Simulation summary

substitutional C on an O site near the amorphous SiO2/amorphous InGaZnO4 interface, 1.2 Å deep in a-SiO2, measured from interface 1; HSE06 hybrid DFT (remark: one site in one model; shallow levels aren't counted; includes a wider rearrangement of the stack; its depth differs with its charge); energetically favored charge state with the Fermi level at the top of the valence band of amorphous InGaZnO4: 6 e; stable charge state with the Fermi level at the conduction band minimum of a-InGaZnO4: 2 e